Crystal  Functional  Nearest-neighbour Nb–Nb spacing (minimum) [angstrom]
Σ33 (714)[11-2] symmetric tilt grain boundary in bcc Nb  r²SCAN  2.49